{"compound": "Zr(C2H4)CpCl2 adsorbed on Al-terminated D023-ZrAl3(110)", "method": "rev-vdW-DF2", "longest Zr-Cl bond length within the adsorbate [Å]": 2.67}